According to B3LYP-D4/C-PCM with no outer waters, aqueous-phase [In(NH3)(OH)(H2O)4]2+ (octahedral structure, 2S + 1 = 1) has an In–N(ammine) bond distance of 2.225 Å, an In–OH distance of 2.056 Å, a shortest In–O(water) distance of 2.262 Å and a greatest indium–oxygen bond length to an aqua ligand of 2.276 Å.